Simulation summary

Mg3TaNb2N6 (#12) / TM (remark: doubtful: it includes the strain energy of another functional's geometry) / E_mix (ref. MgTaN2 and MgNbN2, both R-3m): -4.131 meV per atom